1. ZnGa2O4 [Imma], electrons: r2SCAN+SOC highest power factor over relaxation time (300 K) 2.1 ×10¹⁰ W/(m K² s), highest power factor over relaxation time (600 K) 5.8 ×10¹⁰ W/(m K² s), highest power factor over relaxation time (900 K) 10 ×10¹⁰ W/(m K² s)
2. orthorhombic Ca(N$_3$)$_2$ [Fddd, no. 70], holes: r2SCAN+SOC highest power factor over relaxation time (300 K) 27 ×10¹⁰ W/(m K² s), highest power factor over relaxation time (600 K) 35 ×10¹⁰ W/(m K² s), highest power factor over relaxation time (900 K) 39 ×10¹⁰ W/(m K² s)
3. monoclinic Na$_2$SnTeO$_6$ [P2$_1$/c, no. 14], electron transport: r2SCAN+SOC highest power factor over relaxation time (300 K) 2.9 ×10¹⁰ W/(m K² s), highest power factor over relaxation time (600 K) 8.1 ×10¹⁰ W/(m K² s), highest power factor over relaxation time (900 K) 15 ×10¹⁰ W/(m K² s)
4. monoclinic lead palladium bromide (Pb$_2$PdBr$_6$) [P2$_1$/c, no. 14], electron transport: HSE06+SOC highest power factor over relaxation time (300 K) 8.7 ×10¹⁰ W/(m K² s), highest power factor over relaxation time (600 K) 9.0 ×10¹⁰ W/(m K² s), highest power factor over relaxation time (900 K) 7.3 ×10¹⁰ W/(m K² s)